the reaction C2H6* → C2H5* + H* on Si-terminated NbSi2(10-12) | r2SCAN+rVV10//rev-vdW-DF2 (remark: the same calculation in rev-vdW-DF2 missed its lab check) | activation barrier from the adsorbed reactant 1.10 eV | energy of the transition state relative to the gas-phase reactant 0.87 eV
reaction Ir(chd)* → Ir(cyclo[CH2CHCHCHCHCH])* + H* on Ir(211), chd: 1,3-cyclohexadiene | r2SCAN+rVV10//rev-vdW-DF2 (remark: the same calculation in rev-vdW-DF2 missed its lab check; the barrier may be far too high, as the path may not begin at the reactant's lowest pose) | activation barrier from the adsorbed reactant 0.67 eV
CH3CH(CH3)NC(CH3)O* → CH3C(CH3)NC(CH3)O* + H* on Cu(111) | rev-vdW-DF2 (remark: this method missed its lab check) | activation barrier from the adsorbed reactant 1.30 eV
dissociation step *Al(C2H5)Cl → *AlCl + *C2H5 on the (110) facet of IrAl terminated by both Al and Ir | RPBE//rev-vdW-DF2 | activation barrier from the adsorbed reactant 0.70 eV
SiCl2N(C(CH3)(NCH3))(CH3)* → SiClN(C(CH3)(NCH3))(CH3)* + Cl* on the Ni-terminated δ-Ni2Si(100) surface (b < a < c) | r2SCAN+rVV10//rev-vdW-DF2 (remark: the same calculation in rev-vdW-DF2 missed its lab check) | activation barrier from the adsorbed reactant 0.15 eV
the reaction cyclo[C(CH2)CCHCHCH]* → cyclo[C(CH)CCHCHCH]* + H* on Pt(111) | RPBE//rev-vdW-DF2 | activation barrier from the adsorbed reactant 0.88 eV
the reaction SiHF3* → SiHF2* + F* on Si-terminated tetragonal WSi2(112) | optB88-vdW//rev-vdW-DF2 (remark: the same calculation in rev-vdW-DF2 missed its lab check) | activation barrier from the adsorbed reactant 0.83 eV | energy of the transition state relative to the gas-phase reactant 0.54 eV
surface reaction Ru(CO)4_ads → Ru(CO)3_ads + CO_ads over Ru(0001) | RPBE//rev-vdW-DF2 (remark: it probably has a faster way to split; an earlier saddle may be higher; the top lies below the separated reactants or products) | activation barrier from the adsorbed reactant -0.13 eV | energy of the transition state relative to the gas-phase reactant -2.25 eV
Ta(NH3)F5* → Ta(NH2)F5* + H* on the N-terminated ε-TaN(10-11) surface | r2SCAN+rVV10//rev-vdW-DF2 (remark: the same calculation in rev-vdW-DF2 missed its lab check; the barrier may be far too high, as the path may not begin at the reactant's lowest pose) | activation barrier from the adsorbed reactant 1.76 eV
scission of CH3CHCH* into CH2CHCH* and H* on Si-terminated MnP-type RhSi(011) (cell axes ordered b < a < c) | r2SCAN+rVV10//rev-vdW-DF2 (remark: the same calculation in rev-vdW-DF2 missed its lab check) | activation barrier from the adsorbed reactant 0.97 eV
the reaction HCl* → Cl* + H* on Al-terminated Al3Ta(110) | r2SCAN+rVV10//rev-vdW-DF2 (remark: the same calculation in rev-vdW-DF2 missed its lab check) | activation barrier from the adsorbed reactant 0.16 eV | energy of the transition state relative to the gas-phase reactant -0.12 eV
the reaction Pt(MeCp)(CH3)* → Pt(CH3)* + (MeCp)* on Si-terminated PtSi(011) (axes b < a < c) | r2SCAN+rVV10//rev-vdW-DF2 (remark: the same calculation in rev-vdW-DF2 missed its lab check; the saddle has no imaginary mode on a rigid slab) | activation barrier from the adsorbed reactant 0.16 eV